Within PBEsol, V6CoPd (Pm-3, #200) is found to have an atomic volume of 13 Å³ per atom.

Within MACE-MPA-0 (machine-learned potential), Fe5Pd (P2/m, #10) is found to have an atomic volume of 13 Å³ per atom.

Within r²SCAN, ZrNbSi2Bi2 (P4mm, #99) is found to have an atomic volume of 21 Å³ per atom.

Within r²SCAN, HfCuZn (P-62m, #189) is found to have an atomic volume of 16 Å³ per atom.

Within SevenNet-0 (machine-learned potential), Sr2Ni2SnGe3 (Cm, #8) is found to have an atomic volume of 21 Å³ per atom.

Sc5As4Se (I4/m, #87) was studied in HSE06, where its atomic volume equals 20 Å³ per atom.

W2S3Te (P2/m, #10) was studied in BEEF-vdW, where its atomic volume equals 21 Å³ per atom.

Nb2GaB (P63/mmc) was studied in SevenNet-l3i5 (machine-learned potential), where its atomic volume equals 15 Å³ per atom.